Calculated properties

[SevenNet-0 (machine-learned potential)] Nb12WO33 (C2), biaxial ε∥ = +0.5%, (100) plane: V/N = 14.6 Å³/atom
[PBEsol] KAlF4 (P4/mbm): average high-frequency dielectric constant = 2.012, mean long-wavelength refractive index = 1.418, double refraction (ne − no) = -0.012
[BEEF-vdW] Rh2Ni3 (Immm), biaxial ε∥ = +1.5%, (001) plane (remark: doubtful): magnetic moment = 0.70 Bohr magnetons per atom
[PBEsol] BaSr2CaHf2Ti2O12 (R3m): V/N = 12.9 Å³/atom
[PET-OMat-S (machine-learned potential)] Al3Cu7 (Cm) (remark: without LO-TO splitting): top zone-centre optical mode = 332 cm-1
[LDA] GeBi4S7 (Cm): CBM effective mass = 0.20 m_0
[PET-MAD-S 1.6 (machine-learned potential)] Cd2Pd6B (Fm-3m) (remark: without LO-TO splitting): top zone-centre optical mode = 568 cm-1
[PBEsol] RuPd2NiSi4 (Pm), +1% uniaxial strain along [010]: near-Fermi-level density of states (DOS, window half-width ≈ 0.2 eV) = 0.245 states/eV per atom, strain energy Es = 0.577 meV per atom, σ (uniaxial, tension positive) = 1.168 GPa
[OFR2] Mg3Sc2Co2 (C2/m), uniaxial ε_[001] = -2.4%, ε⊥ = 0: computed E_gap = 0.00 eV
[HSE06+D3] In6TeSe2S3 (P3m1), -2% [11-20] uniaxial strain: computed E_gap = 0.61 eV
[PBEsol] W4Cr3ReSn4 (Amm2): near-Fermi-level density of states (DOS, window half-width ≈ 0.4 eV) = 0.501 states/eV per atom
[r²SCAN] Cr3Si-type Nb3Si: unit cell dimension a = 5.095 Å, crystallographic density Dx = 7.703 g cm⁻³, avg. NN distance rNN = 2.623 Å, minimum first-shell distance around Si = 2.848 Å, maximum first-shell Si–neighbour separation r_max = 2.848 Å [experiment: a = 5.091 Å (A15); Nb3Si (Ni3P type): density 7.3 g/cm³]
[r2SCAN+D3(BJ)] β-O (R-3m), +1% biaxial strain in the (0001) plane: magnetic moment = 1.00 Bohr magnetons per atom
[LDA] NbRu2Zn (Fm-3m): V/N = 14.0 Å³/atom
[rev-vdW-DF2] CF5NS2 (P-1), +2% biaxial strain in the (100) plane, other dimensions held (remark: doubtful: two programs disagree under rev-vdW-DF2): CBM effective mass = 2.90 m_0
[r²SCAN] MgMn2GeO6 (R3) (remark: not the ground state): magnetic moment = 0.80 Bohr magnetons per atom